First-principles data

| crystal | case | theory | remark | shortest bond length Ni-Al [Å] | longest bond length Ni-Al [Å] | shortest bond length Ni-Ni [Å] | longest bond length Ni-Ni [Å] | bond length Ni-W (to the adsorbate) [Å] |
|---|---|---|---|---|---|---|---|---|
| clean NiAl(110) surface | surface Ni atom (bonded to 6 Al and 4 Ni, and to W of the adsorbate; 0.2 Å below the adsorbate-free surface's top heavy atom) beside reacted WF6 (split into F5W (on Al and Ni) and F (on Al)), θ = 1.08 nm⁻² | r²SCAN+rVV10 | other products may be lower | 2.40 | 2.60 | 2.71 | 2.99 | 2.28 |